| Formula | Case | Theory | Remark | Mean E_onset at the O K edge (6 sites bonded to 2 In + 1 Ga, threshold 0.25 Mb, broadening 1 eV, calibrated to expt. ZnO peak) [eV] | Photon energy at which the O K-edge absorption cross-section rises to 0.25 Mb (mean of the 8 sites where the absorber is bonded to 2 In, 1 Ga and 1 Zn, 1 eV broadening, calibrated on the experimental ZnO peak) [eV] | Mean E_onset at the O K edge (3 sites bonded to 2 In + 2 Zn, threshold 0.25 Mb, broadening 1 eV, calibrated to expt. ZnO peak) [eV] | Mean E_onset at the O K edge (3 sites bonded to 3 In + 1 Ga, threshold 0.25 Mb, broadening 1 eV, calibrated to expt. ZnO peak) [eV] | Mean E_onset at the O K edge (4 sites bonded to 1 In + 2 Ga, threshold 0.25 Mb, broadening 1 eV, calibrated to expt. ZnO peak) [eV] | Photon energy at which the O K-edge absorption cross-section rises to 0.25 Mb (mean of the 7 sites where the absorber is bonded to 1 In, 1 Ga and 1 Zn, 1 eV broadening, calibrated on the experimental ZnO peak) [eV] |
|---|---|---|---|---|---|---|---|---|---|
| amorphous-phase InGaZnO4 | O atom (of those within 4 Å) whose 1s level changes most at an O vacancy (charge 0) | LAK with a full core hole on r2SCAN geometries | such values missed their lab check; a learned potential made the glass; some sites may ionize in a larger cell; some sites include a lasting rearrangement of the glass | 531.52 | 531.63 | 531.46 | 531.49 | 531.62 | 531.56 |